Simulation summary

compound, space group, case, method, remark, result
SiC, F-43m, "interstitial O at the Si core of the Lomer edge dislocation, Burgers vector 1/2⟨110⟩, line along ⟨110⟩, glide plane (001), core structure: 5/7 ring, one defect per 12.3 Å of line", HSE06 on r²SCAN geometries, the same calculation in r2SCAN missed its lab check in Si; the crystal between the cell's cores is strongly sheared, "segregation energy to the dislocation with EF at VBM + 0.34 eV, sign chosen so that positive means attraction 4.41 eV; segregation energy to the dislocation with EF at VBM + 2.18 eV, sign chosen so that positive means attraction 4.41 eV"
"hydroxylated α-Al2O3(0001), with 15.3 bridging OH per nm²", -, "Al atom (bonded to 3 I, and to 3 O of the surface) of intact adsorbed AlI3, coverage 0.73 per nm²", HSE06 ΔSCF on r²SCAN+rVV10 geometries, "its lab check passed, but had no case like this; its calibration, in a metal, may not carry over", "Al 2p3/2 binding energy (referenced to the vacuum level of the adsorbate-free surface, calibrated to one measured line) 78.79 eV"